Calculated properties

When KMnTe2 (space group I-4m2) is calculated with r2SCAN + SOC, the orbital moments (spins along c, Mn) is 0.054 μB, the orbital moments (spins along c, Te) is 0.055 μB and the orbital moments (spins along a, Te) is 0.061 μB.
When Ba3GaSn2O9 (space group P-3m1, No. 164) is calculated with DFT-r2SCAN, the Curie temperature is 79 K.
We ran DFT-r2SCAN on the 193Ir Mössbauer resonance in SrRuIrSn2 (space group P4/nmm, No. 129) and found that its quadrupole splitting (Ir) is -0.89 mm/s, its field gradient Vzz (Ir) is -5.78 ×10²¹ V/m² and its field gradient's asymmetry (Ir) is 0.00.
When substitutional Ni on the Y site (NiY) in beta-Y2Si2O7 (growth conditions giving the lowest defect formation energy) is calculated with r2SCAN with HSE06 band edges, the formation energy with Fermi level at valence band top (charge +1) is 1.42 eV.
When substitutional Cl on the O site (ClO) in L-SbOF (growth conditions giving the lowest defect formation energy) is calculated with r2SCAN+rVV10 with HSE06 band edges (remark: further charges may be stable), the formation energy with Fermi level in mid gap is 1.58 eV.
When Ti4Ni2O (space group Fd-3m) is calculated with revPBE+D3 (remark: in its own antiferromagnetic order), the net moment is 0.00 μB per atom.
When B3AsO6 (space group C2, No. 5) is calculated with DFT-r2SCAN, the rms displacement along one axis at 0 K (B) is 0.053 Å, the rms displacement along one axis at 0 K (As) is 0.041 Å and the rms displacement along one axis at 0 K (O) is 0.059 Å.
We ran DFT-r2SCAN on the 193Ir Mössbauer spectrum of Y2NiIrB2N2 (space group P-4m2) and found that its quadrupole splitting (Ir) is 2.76 mm/s, its field gradient Vzz (Ir) is 17.9 ×10²¹ V/m² and its field gradient's asymmetry (Ir) is 0.00.
We ran DFT-r2SCAN on SrB12H12 (space group P31c, No. 159) (at T = 300 K) and found that its frequency below which heat is carried in 100 nm grains (50%) is 52 cm-1 and its frequency below which heat is carried in 100 nm grains (90%) is 90 cm-1.
When AgScP2O7 (space group C2, No. 5) (at T = 300 K) is calculated with DFT-r2SCAN, the frequency below which heat is carried (50%) is 116 cm-1 and the frequency below which heat is carried (90%) is 387 cm-1.
We ran r2SCAN+U on Fe2SiO4 (space group R-3) (at 300 K) and found that its cubic forces at classical thermal displacements percent of harmonic is 15, its four phonon percent of heat carrying phonons scattering is 4 and its tunnelling percent of conductivity is 6.
When the 197Au Mössbauer resonance in Sr4AuN2 (space group Cmcm, No. 63) is calculated with r2SCAN+rVV10, the quadrupole splitting (Au) is 1.65 mm/s, the field gradient Vzz (Au) is 14.1 ×10²¹ V/m² and the field gradient's asymmetry (Au) is 0.80.
We ran DFT-r2SCAN on La2Cu4GaAl3 (space group P-4m2, No. 115) and found that its universal anisotropy index is 1.1.
We ran DFT-r2SCAN on alpha-Cu2P2O7 (at T = 300 K) and found that its median speed (heat carriers along the worst direction) is 1.7 km/s and its median lifetime (heat carriers along the worst direction) is 6.5 ps.
We ran DFT-r2SCAN on Mg(OH)F (space group Pnma, No. 62) (at T = 300 K) and found that its lattice thermal conductivity (a) is 9.8 W/(m K), its lattice thermal conductivity (b) is 20 W/(m K) and its lattice thermal conductivity (c) is 7.8 W/(m K).
When the 197Au Mössbauer spectrum of Sr2Au6In (space group P-3m1) is calculated with DFT-r2SCAN, the quadrupole splitting (Au) is -1.06 mm/s, the field gradient Vzz (Au) is -9.76 ×10²¹ V/m² and the field gradient's asymmetry (Au) is 0.37.
We ran r2SCAN + SOC on MnGa2Al6 (space group P-62m, No. 189) and found that its magnetic anisotropy constant is 0.18 MJ/m³, its magnetic anisotropy energy is 0.15 meV per magnetic atom and its magnetic anisotropy field is 2.0 T.
We ran DFT-HSE06 on interstitial Cl in amorphous Y2O3 (mean over sites) (remark: this method missed its lab check; a learned potential made the glass; only 1 of 6 sites gave a value) and found that its vertical level above valence band (charge 0 to +1) is -0.11 eV and its vertical level below conduction band (charge 0 to +1) is 5.51 eV.
We ran r2SCAN with HSE06 band edges on interstitial B in MgB2C2 (space group Cmce) (in the growth that favours it most) (remark: further charges may be stable) and found that its formation energy with Fermi level at valence band top (charge +3) is 0.99 eV, its formation energy with Fermi level at valence band top (charge +2) is 1.70 eV, its formation energy with Fermi level at valence band top (charge +1) is 2.34 eV, its formation energy with Fermi level at valence band top (charge 0) is 3.31 eV, its formation energy with Fermi level at valence band top (charge -1) is 4.50 eV and its formation energy with Fermi level at valence band top (charge -2) is 6.26 eV.
We ran DFT-r2SCAN on Ba2Pt3AuGe4 (space group P-4m2) and found that its field gradient Vzz (Au) is 9.89 ×10²¹ V/m² and its field gradient's asymmetry (Au) is 0.00.
We ran DFT-r2SCAN on Ca3PtGa3 (space group C2/m, No. 12) and found that its field gradient Vzz (Pt) is 14.2 ×10²¹ V/m² and its field gradient's asymmetry (Pt) is 0.59.
We ran r2SCAN with HSE06 band edges on substitutional Ta on the Hf site (TaHf) in HfO2 (space group Pca2_1, No. 29) (remark: further charges may be stable) and found that its transition level below conduction band (+1/0) is 1.39 eV.
When negative charge carriers (e⁻) in LaNb7O19 (space group P321, No. 150) is calculated with HSE06 + SOC, the highest power factor over relaxation time (300 K) is 6.2 ×10¹⁰ W/(m K² s), the highest power factor over relaxation time (600 K) is 7.0 ×10¹⁰ W/(m K² s) and the highest power factor over relaxation time (900 K) is 7.6 ×10¹⁰ W/(m K² s).
We ran r2SCAN+rVV10 on C12H20CoN10O6 (space group P-1, No. 2) and found that its mean Bader basin volume (Co) is 9.2 Å³, its mean Bader basin volume (C) is 9.7 Å³, its mean Bader basin volume (O) is 17.5 Å³, its mean Bader basin volume (N) is 13.7 Å³ and its mean Bader basin volume (H) is 3.4 Å³.